First-principles data

triclinic Bi2Mn4O17 [P-1, triclinic] / r2SCAN+rVV10 / magnetic moment: 0.0 μB per atom